First-principles data

Ag5Au (P4/mmm)
functional: DFT (r2SCAN)
mean Bader charge (Ag): 0.05 e
mean Bader charge (Au): -0.23 e